Computed values

Crystal & Space group & Theory & Computed band gap [eV] \\
\hline
IrCu4Al2 & R-3m & HSEsol & 0.00 \\